1. Sc2Te, (100) film, about 8 Å thick, with Al for the outermost Sc: HSE06 average DOS within approximately ±0.2 eV of the Fermi level 0.683 states/eV per atom
2. hexagonal BiCo3La3 (space group P63/m), (0001) facet, t_film = 8.5 Å: r2SCAN average DOS within approximately ±0.2 eV of the Fermi level 0.554 states/eV per atom, spin polarization near E_F -23.72 %, largest local spin magnetic moment μ_spin 0.589 Bohr magnetons
3. tetragonal CuTiHf (space group P4/nmm), (110) facet, t_film = 6.5 Å: LDA average DOS within approximately ±0.2 eV of the Fermi level 1.431 states/eV per atom
4. tetragonal CoRu2Sc3 (space group P4/mmm): HSE06 average DOS within approximately ±0.2 eV of the Fermi level 0.362 states/eV per atom
5. tetragonal W4VSi3 (space group I4/mcm), (101) facet, t_film = 10.7 Å: HISS average DOS within approximately ±0.2 eV of the Fermi level 0.459 states/eV per atom
6. In3RhCa3Ge2, (10-10) slab, ~13 Å thick, indexed on the ordered crystal's axes: optPBE-vdW average DOS within approximately ±0.2 eV of the Fermi level 0.664 states/eV per atom
7. TiTa2Ge3Si3 (space group C2), (001) surface, 20.0 Å film: LDA average DOS within approximately ±0.2 eV of the Fermi level 0.505 states/eV per atom
8. tetragonal AlIr2HfSr (space group I-4m2), (100) facet, t_film = 8.5 Å: HSE06 average DOS within approximately ±0.2 eV of the Fermi level 0.406 states/eV per atom
9. monoclinic In2SSeTe (space group Cm): rev-vdW-DF2 average DOS within approximately ±0.2 eV of the Fermi level 0.295 states/eV per atom
10. monoclinic Sn2MgNa6 (space group C2/m), (010) facet, t_film = 10.9 Å: r2SCAN+SOC average DOS within approximately ±0.2 eV of the Fermi level 0.170 states/eV per atom
11. Cu4NiPd, (110) slab, thickness t ≈ 9 Å: PBEsol average DOS within approximately ±0.2 eV of the Fermi level 0.541 states/eV per atom
12. orthorhombic Ni2TiHf2 (space group Immm), (001) facet, t_film = 4.2 Å: PBEsol average DOS within approximately ±0.2 eV of the Fermi level 1.414 states/eV per atom
13. Mg4Sc5Rh (space group P4/mmm): r2SCAN (remark: doubtful) average DOS within approximately ±0.2 eV of the Fermi level 0.799 states/eV per atom
14. tetragonal Ga2HfY2 (space group P4/mbm), (100) facet, t_film = 7.3 Å: r2SCAN+SOC average DOS within approximately ±0.2 eV of the Fermi level 0.944 states/eV per atom
15. hexagonal Co2AsTe2 (space group P63/mmc), nanosheet, 3L: LDA average DOS within approximately ±0.2 eV of the Fermi level 0.561 states/eV per atom
16. tetragonal ordered W0.5Mo0.5Si (space group P4mm): PBEsol average DOS within approximately ±0.2 eV of the Fermi level 0.311 states/eV per atom, average Fermi velocity 4.392 10⁵ m/s, Hill-averaged shear modulus G_H 163.1 GPa, aggregate Young's modulus Y (VRH) 400.4 GPa, elastic stiffness c11 378.0 GPa, elastic stiffness c12 169.6 GPa
17. PdAg5 (space group Cmmm): vdW-DF2 average DOS within approximately ±0.2 eV of the Fermi level 0.258 states/eV per atom
18. tetragonal InNbTa (space group I4mm), (100) facet, t_film = 6.9 Å: r2SCAN average DOS within approximately ±0.2 eV of the Fermi level 1.023 states/eV per atom
19. rhombohedral potassium hexafluoroplatinate(V) (KPtF6) (space group R-3m): PBEsol average DOS within approximately ±0.2 eV of the Fermi level 1.380 states/eV per atom, Hill-averaged shear modulus G_H 7.43 GPa, aggregate Young's modulus Y (VRH) 19.55 GPa, elastic stiffness c11 29.42 GPa, elastic stiffness c12 15.77 GPa, elastic stiffness c13 9.07 GPa
20. Mo2Ti3, (0001) slab, ~9 Å thick ({111} of the parent cubic lattice): r2SCAN average DOS within approximately ±0.2 eV of the Fermi level 1.281 states/eV per atom
21. monoclinic IrFe2 (space group C2/m), (100) facet, t_film = 12.5 Å: r2SCAN average DOS within approximately ±0.2 eV of the Fermi level 0.707 states/eV per atom, spin polarization near E_F -31.51 %, largest local spin magnetic moment μ_spin 3.192 Bohr magnetons
22. Cs2TaI6 (space group Fm-3m), (111) surface, 6.6 Å film: optPBE-vdW average DOS within approximately ±0.2 eV of the Fermi level 1.263 states/eV per atom
23. tetragonal PdBaP (space group I41md): r2SCAN average DOS within approximately ±0.2 eV of the Fermi level 0.572 states/eV per atom
24. orthorhombic AlCo2Ti (space group Imm2), (100) facet, t_film = 4.6 Å: r2SCAN (remark: doubtful) average DOS within approximately ±0.2 eV of the Fermi level 0.675 states/eV per atom, spin polarization near E_F -46.55 %, largest local spin magnetic moment μ_spin 1.357 Bohr magnetons